DFT results

Cs2CaH4 (I4/mmm) by DFT-HSE06 => theoretical minimum direct energy gap 4.08 eV
CsAgO (I4/mmm) by r2SCAN+rVV10 => ρ_calc 5.42 g/cm³, E_compound − E_competing phases -45 meV atom⁻¹, cohesive energy 3.15 eV/atom [lab value: CsAgO (KAgO type, I-4): density = 5.26 g/cm³ (X-ray density)]